- cubic N1 Ti1 (Fm-3m, no. 225), compression ∥ [100], all other σ$_{ij}$ = 0: DFT-r2SCAN (remark: past the first instability in r2SCAN) Ti-N bond length (most elongated or least shortened bond) under a compressive strain of 12% 2.175 Å